Computed values

PtCoFe2 in Amm2, [001] axis strained by +3%, remaining dimensions unchanged; EAM (force field); energy relative to the unstrained cell: 6.093 meV/atom; uniaxial stress, positive in tension: 5.485 GPa
WS2, sheet, +2% biaxial strain in its plane; DFT-PBE; energy relative to the unstrained cell: 12.44 meV/atom; mean in-plane stress, positive in tension: 3.201 N/m
PbSe in Cmcm, +2.4% uniaxial strain along [100]; rev-vdW-DF2; energy relative to the unstrained cell: 2.466 meV/atom; uniaxial stress, positive in tension: 1.167 GPa
AlScYN3 in P3m1, ε_[1-100] = +1.2%, uniaxial; PET-OMAD-S (machine-learned potential); energy relative to the unstrained cell: 1.364 meV/atom; uniaxial stress, positive in tension: 3.159 GPa